DFT results

Q: What does r2SCAN meta-GGA give for a neutral Ba vacancy in BaS2 in C2/c (24-atom cell, S-rich)?
A: The defect formation enthalpy ΔHf is 2.09 eV.